Calculated properties

formula  space group  system  method  result
SrAs2Se4  P1  -  r2SCAN+rVV10  calculated band gap E$_{g}$ 1.06 eV
PtC$_{6}$N$_{4}$H$_{12}$Cl$_{2}$  #2  -  r2SCAN+rVV10 shifted to the HSE06 gap  refractive index in the long-wavelength limit 1.76; optical dielectric constant 3.08; optical constant n at 589 nm 1.79; static electronic birefringence 0.337; birefringence at 589 nm 0.367; Abbe no. 33
Mg$_{2}$IrZn$_{6}$  #136  -  r2SCAN meta-GGA  DOS at the Fermi level 0.25 per eV per atom
kesterite silver zinc tin sulfide  -  -  r2SCAN shifted to the HSE06 gap  calculated absorption threshold measured from the band-gap energy 0.10 eV; direct absorption onset at α = 10 μm⁻¹ 2.76 eV; α$_{direct}$ at λ = 589 nm 4.7 per μm; ideal solar cell efficiency η (thickness L = 0.5 μm, direct absorption) 26.6 %
C$_{6}$H$_{18}$Si$_{2}$Te  #15  -  r2SCAN+rVV10 shifted to the HSE06 gap  refractive index in the long-wavelength limit 1.70; optical dielectric constant 2.90; optical constant n at 589 nm 1.73; static electronic birefringence 0.108; birefringence at 589 nm 0.120; Abbe no. 31
Na2SrEuF8  I-4m2  151Eu Mössbauer spectrum  r2SCAN meta-GGA  Eu isomer shift relative to EuF$_{3}$ 8.6 mm/s
Cu$_{2}$NiSe$_{3}$  #9  -  r2SCAN meta-GGA  copper 3d density of states at the Fermi energy per eV per copper atom 0.41; nickel 3d density of states at the Fermi energy per eV per nickel atom 0.82; selenium 4p density of states at the Fermi energy per eV per selenium atom 0.66
FeRuP4  P2/m  -  r2SCAN meta-GGA  elastic stiffness constant C$_{46}$ -6.9 GPa
BaNi2As4  Immm  -  r2SCAN meta-GGA  L* 74; a* (CIELAB colour) 4; CIELAB b* 4; CIELAB chroma 6
MgPt$_{3}$  #65  -  r2SCAN meta-GGA  volume-specific absorption cross-section σ$_{abs}$/V of a small sphere in H₂O (400–700 nm) 20 μm²/μm³; volume-specific absorption cross-section σ$_{abs}$/V of a small sphere in H₂O (700–1350 nm) 3.3 μm²/μm³
BaNiZn$_{4}$  #71  -  r2SCAN meta-GGA  Ni NQCC (absolute value) 20.4 MHz; max. NQR freq. (Ni) 11.2 MHz
CaMo2O4  Pmmn  -  r2SCAN+U  m$_{e}$* 1.10 m_0